Calculated properties

[LAK on r2SCAN geometries] a-In–Ga–Zn–O with cation ratio In:Ga:Zn = 2:1:1, O atom (neighbours Zn at 1.85 Å (which has 4 O), Zn at 1.97 Å (4 O), In at 2.19 Å (5 O), Zn at 2.28 Å (5 O); 2.81 Å from the defect) at an O vacancy with one H 2.2 Å away (charge -1; as H on metal; the missing O was bonded to 1 In and 2 Ga; the metals nearest to the vacant site are Ga at 1.0 Å, Ga at 1.8 Å, In at 2.7 Å, In at 3.0 Å and Zn at 3.4 Å) (remark: such values missed their lab check; a learned potential made the glass; metals trap two of the electrons, and in HSE06 such forms are almost never as stable as charge +1): quadrupole coupling C_Q of ¹⁷O = -2.37 MHz, field-gradient asymmetry η = 0.33
[HSE06 on r2SCAN geometries] amorphous In-Ga-Zn oxide (In:Ga:Zn = 1:3:6), O atom (of a hydroxyl; neighbours Zn at 1.95 Å (which has 3 O), Zn at 2.00 Å (4 O), Zn at 2.22 Å (5 O); H at 0.976 Å; 0.98 Å from the defect) at interstitial H (charge -1; as a hydroxyl; nearest metals Zn at 2.4 Å, Ga at 2.4 Å, Zn at 2.5 Å, Zn at 2.6 Å and Ga at 2.6 Å) (remark: such values missed their lab check; a learned potential made the glass; metals trap two of the electrons, and in HSE06 such forms are almost never as stable as charge +1; includes a lasting rearrangement of the glass): quadrupole coupling C_Q of ¹⁷O = -5.82 MHz, field-gradient asymmetry η = 0.22
[r2SCAN] amorphous ternary oxide containing indium and zinc in a mole ratio of 1 to 5, O atom (bonded to 2 In and 1 Zn; 3.64 Å from the defect) at interstitial H (charge +1; as a hydroxyl; nearest metals Zn at 2.3 Å, Zn at 2.4 Å, Zn at 2.8 Å, Zn at 2.8 Å and Zn at 2.8 Å) (remark: such values missed their lab check; a learned potential made the glass): quadrupole coupling C_Q of ¹⁷O = 5.63 MHz, field-gradient asymmetry η = 0.29
[LAK on r2SCAN geometries] amorphous ternary oxide containing gallium and zinc in a mole ratio of 2 to 1, O atom (bonded to 3 Ga at 1.87 to 2.09 Å), defect-free quenched configuration #6 (remark: such values missed their lab check; a learned potential made the glass): quadrupole coupling C_Q of ¹⁷O = 4.95 MHz